Ag1 Cu2 Pt1 (P4/mmm); revPBE (remark: doubtful); mean Fermi speed: 8.340 10⁵ m/s
Cu1 Ir1 (P-6m2); PBE; mean Fermi speed: 2.920 10⁵ m/s; Drude plasma energy ħω_p averaged over directions: 6.090 eV; intraband plasma energy for polarisation parallel to the basal plane: 6.868 eV; orientationally averaged ρλ figure of merit: 6.599 10⁻¹⁶ Ω m²; basal-plane resistivity scaling figure of merit (ρ_0λ): 5.876 10⁻¹⁶ Ω m²; ρ_0 × λ (∥ c): 8.753 10⁻¹⁶ Ω m²
tantalum nitride (P63/mmc), at the lattice parameters of ZrN; PBE+rVV10L (remark: doubtful); mean Fermi speed: 4.921 10⁵ m/s
Cd1 Eu2 Hg1 (Fm-3m), at the lattice parameters of Eu2HgIn; PBEsol; mean Fermi speed: 2.914 10⁵ m/s; maximum site-projected spin moment: 6.778 μB
zirconium monobromide (R-3m), (0001) in-plane biaxial strain of +0.8%; PBE+D3(BJ); mean Fermi speed: 1.792 10⁵ m/s; strain energy per atom: 1.230 meV/atom; mean in-plane normal stress in the tension-positive convention: 1.099 GPa
Sc2TeSe (R-3m); r2SCAN (remark: doubtful); mean Fermi speed: 3.525 10⁵ m/s
Ga3 Y1 (Pm-3m), at the lattice parameters of YAl3; LDA (remark: doubtful); mean Fermi speed: 6.626 10⁵ m/s
L12 PtAu3; PBE+SOC; mean Fermi speed: 5.990 10⁵ m/s
Sn2GeSi (R3m), -2% uniaxial strain along [0001]; LDA (remark: doubtful); mean Fermi speed: 4.420 10⁵ m/s
barium monogermanide (Cmcm); PBEsol (remark: doubtful); mean Fermi speed: 3.530 10⁵ m/s
NiAg (R-3m), on the lattice of NiCu; PBE; mean Fermi speed: 3.862 10⁵ m/s; maximum site-projected spin moment: 0.120 μB
Bi2 Cd1 Pb1 (P-4m2); PBE; mean Fermi speed: 6.241 10⁵ m/s
B2 IrAl (Pm-3m); LDA; mean Fermi speed: 4.674 10⁵ m/s
Ag1 Sn1 (R-3m); r2SCAN (remark: doubtful); mean Fermi speed: 12.85 10⁵ m/s
silver (Fm-3m); r2SCAN; mean Fermi speed: 14.69 10⁵ m/s; isotropic shear modulus μ (Hill approximation): 30.03 GPa; Hill-averaged Young's modulus: 82.18 GPa; stiffness matrix element C11: 125.1 GPa; stiffness matrix element C12: 93.24 GPa; stiffness matrix element C44: 45.89 GPa; vs experiment: shear modulus = 27 GPa (approximate), Young's modulus = 82.7 GPa (293 K, isotropic aggregate), C11 = 120 GPa (fcc, single crystal, 298 K), C12 = 89.7 GPa (single crystal, 293 K, isothermal), C44 = 46.1 GPa (fcc, 298 K)
Co1 Ni1 O2 (R-3m), at the lattice parameters of PtCoO2; PBEsol; mean Fermi speed: 1.547 10⁵ m/s; maximum site-projected spin moment: 0.520 μB
Mg1 Zr1 (P-6m2); PBE (remark: doubtful); mean Fermi speed: 3.598 10⁵ m/s
Ni1 Pd1 (P-6m2); PBE (remark: doubtful); mean Fermi speed: 1.929 10⁵ m/s
Mg3 Sc1 (Pm-3m); PBE (remark: doubtful); mean Fermi speed: 4.302 10⁵ m/s
Bi2 Cd1 (I4/mmm); PBE+D3(BJ) (remark: doubtful); mean Fermi speed: 9.594 10⁵ m/s
terbium nitride (Fm-3m), +1.6% [111] uniaxial strain, lateral dimensions fixed; PBE; mean Fermi speed: 0.834 10⁵ m/s; maximum site-projected spin moment: 5.872 μB; strain energy per atom: 3.034 meV/atom; longitudinal stress in uniaxial tension (+) or compression (−): 4.548 GPa; vs experiment: unstrained TbN (rock salt, Fm-3m): ordered moment = 7 μB (for Tb)
Ge2 Pb1 Si1 (P3m1), (0001) in-plane biaxial strain of -0.75%; LDA (remark: doubtful); mean Fermi speed: 4.849 10⁵ m/s
GaSnAs2 (R-3m), at 7.5 GPa; r2SCAN+D3(BJ)-ATM (remark: doubtful); mean Fermi speed: 10.59 10⁵ m/s
GeSe2 (P-3m1), on the lattice of TiSe2; r2SCAN+rVV10 (remark: doubtful); mean Fermi speed: 3.425 10⁵ m/s
L12 Cu3Ag, (001) plane strained biaxially by +2%, remaining dimensions unchanged; TPSS (remark: doubtful); mean Fermi speed: 8.603 10⁵ m/s
C1 Nb1 Sb1 Sn1 (P3m1), at a pressure of 0.5 GPa; PBE; mean Fermi speed: 3.701 10⁵ m/s
cubic ReO3 (Pm-3m), +0.5% biaxial strain in the (110) plane; PW91; mean Fermi speed: 8.516 10⁵ m/s
Pd1 S1 Te1 (P3m1); LDA (remark: doubtful); mean Fermi speed: 5.304 10⁵ m/s
Cr1 Hf1 N2 (P-6m2); PBEsol; mean Fermi speed: 1.619 10⁵ m/s
Ag1 Cu2 Ni1 (P4mm), at the lattice parameters of CoNiCu2; PBE; mean Fermi speed: 6.019 10⁵ m/s
Ba1 Cd1 Sn2 (Amm2); PBEsol (remark: doubtful); mean Fermi speed: 6.019 10⁵ m/s
Hg1 In1 (P-6m2); LDA (remark: doubtful); mean Fermi speed: 12.82 10⁵ m/s